The reaction C2H5S* → C2H4 + SH* at a full inhibitor layer of diethyl disulfide (bound by Et2S2 → 2 C2H5S*; 2.8 per nm²) on bare TiN(100) (1.78 nm² cell) was studied in RPBE//r2SCAN+rVV10 (remark: r2SCAN+rVV10 missed its lab check on layers' densities and losses; a lower path may exist), where its activation energy barrier equals 1.83 eV. Within transition-state theory on rev-vdW-DF2//r2SCAN+rVV10, H2O adsorbed on a full inhibitor layer of butylphosphonic acid (bound by BuPO3H2 + OH* → PC4H10O3* + H2O; 1.4 per nm²) on amorphous WO3 with 4.1 OH per nm² (a model of tungsten's native oxide) (1.46 nm² cell) (remark: r2SCAN+rVV10 missed its lab check on layers' densities and losses; one patch of a glass that a learned potential made) is found to have an activation energy for molecular desorption from the Arrhenius equation at 250 °C of 0.50 eV, a log10 of the rate coefficient for molecular desorption in s⁻¹ at 150 °C of 10.5, a log10 of the rate coefficient for molecular desorption in s⁻¹ at 250 °C of 11.6, a log10 of the rate coefficient for molecular desorption in s⁻¹ at 350 °C of 12.4 and a log10 of the rate coefficient for molecular desorption in s⁻¹ at 450 °C of 12.9. Within transition-state theory on rev-vdW-DF2//r2SCAN+rVV10, the reaction Hf(NMe2)4 → Hf(NMe2)3* + NMe2* (Hf(NMe2)4 = tetrakis(dimethylamido)hafnium) at a full inhibitor layer of p-toluidine (bound by toluidine → C7H8N* + ½ H2; 1.9 per nm²) on clean (0001) facet of Ru (lateral cell area 1.57 nm², under 10 Pa of gas) (remark: not checked against measurements; from a constrained structure, not a true saddle; the inhibitors move aside, over an unknown barrier; with estimated vibrations) is found to have a log10(k/s⁻¹) from the adsorbed state at 250 °C of -8.4. Within rev-vdW-DF2//r2SCAN+rVV10, the reaction [C4H10O3Si]H* + HfCl4 → [C4H10O3Si]HfCl3* + HCl at a full inhibitor layer of butyltrihydroxysilane (bound by Si(nBu)(OH)3 + OH* → SiC4H11O3* + H2O; 4.2 per nm²), less one molecule per cell, on a-HfO2 slab with 6.7 surface OH per nm² (supercell area of 1.19 nm²) (remark: not checked against measurements; an unconfirmed saddle; one patch of a glass that a learned potential made; the reference layer relaxed to a lower form) is found to have an E_TS relative to the separated reactants of -0.20 eV and a transition-state energy relative to the adsorbed state of 1.17 eV.